CuAu-I ordered GaInAs2 (space group P-4m2), arsenic vacancy defect neighboring a hydrogen interstitial defect (Vac_As–H_i), In and Ga in alternate (001) planes (the real alloy is mostly random), charge 0, atom: As with 2 Ga at 2.41 to 2.49 Å and 2 In at 2.65 to 2.66 Å, 4.0 Å from the defect by PBEsol ΔSCF on r2SCAN geometries (remark: such values missed their lab check; one k-point can split like atoms by about 0.3 eV) -> change in arsenic 3d binding energy from its perfect-crystal value 0.19 eV
Ru(0001) (clean surface), reaction C5HF6O2* + H2O → Hhfac + OH* at a full inhibitor layer of hexafluoroacetylacetone (enol) (bound by Hhfac → C5HO2F6* + ½ H2; 2.5 per nm²), simulation cell cross-section 1.57 nm² by optB88-vdW//r2SCAN+rVV10 (remark: r2SCAN+rVV10 missed its lab check on layers' densities and losses) -> saddle-point energy relative to the isolated reactants -0.02 eV, energy of the adsorbed products relative to the separated reactants -0.02 eV, overall reaction energy, separated reactants to separated products 1.14 eV, desorption energy of the gaseous by-product 1.16 eV
Mo substituting for Si at the (011) twin boundary in C54 TiSi2, one solute atom per 1.13 nm², with a the shortest axis and c the longest by DFT (PBEsol) (remark: not checked against measurements) -> segregation energy at the most stable site, relative to a substitutional site in bulk TiSi2 (negative = favorable segregation) -0.36 eV
InGaZnO4 (space group R3m) doped with 3.1×10²¹ cm⁻³ Hf on 25% of the In sites, gallium and zinc occupying different crystal layers, neutral dopant superlattice, r2SCAN cell parameters of the undoped host, SOC excluded by HSE06 on r2SCAN geometries (remark: not checked against measurements) -> carrier group velocity at the Fermi surface divided by that of the pristine host band, corrected for the array's zone folding 0.98, unfolded-band spectral weight at kF 92 %, proportion of the band's wavefunction weight on Hf sites at E = EF 3.7 %, fraction of the band on the replaced host atom prior to doping, at the Fermi surface 5.7 %